DFT results

Q: What does PBEsol ΔSCF on r²SCAN+rVV10 geometries give for a surface Mo atom (bonded to 10 Mo, and to Ru of the adsorbate; level with the adsorbate-free surface's top heavy atom; one of 2 alike) beside intact adsorbed RuCp2 on bare (110)-oriented molybdenum surface (at a coverage of 0.89/nm²) (remark: its lab check passed, but had no case like this; partly dissociated, with a bond stretched by over 18%)?
A: The Mo 3d5/2 core-level binding energy relative to E_F (calibrated against one experimental peak) is 227.84 eV and the Mo 3d5/2 CLS relative to the substrate component is -0.06 eV.

Task: estimate the RPBE ΔSCF on r²SCAN+rVV10 geometries result for a Mo atom (in MoO2; bonded to 2 O, and to 3 Rh of the surface) of the adsorbed product of the step MoO2Cl* → MoO2* + Cl* (earlier: MoO2Cl2 dissociates at its bond to Cl) on bare (111)-oriented rhodium surface (at a coverage of 1.01/nm²) (remark: its lab check passed, but had no case like this; its calibration, in a metal, may not carry over; the product may have lower forms; less sure for a transition metal in a compound).
Answer: Mo 3d5/2 core-level binding energy relative to E_F (calibrated against one experimental peak) 228.78 eV